Computed values

HSE06 run on monoclinic HfO2 [P21/c], La–vacancy defect pair (La_{Hf}–Vac_{O}), most favourable atomic arrangement for each defect charge (remark: the supercell may bias an open shell's anisotropy; not checked against measurements) finished: change in formation energy at a hydrostatic volume change of -1.5% (charge 0) = 147 meV, change in formation energy at a hydrostatic volume change of +1.5% (charge 0) = -161 meV, change in formation energy at -2% biaxial strain in the (001) plane (charge 0) = 281 meV, change in formation energy at +2% biaxial strain in the (001) plane (charge 0) = -323 meV, change in formation energy at -1% strain under uniaxial stress along [100] (charge 0) = 39 meV, change in formation energy at +1% strain under uniaxial stress along [100] (charge 0) = -49 meV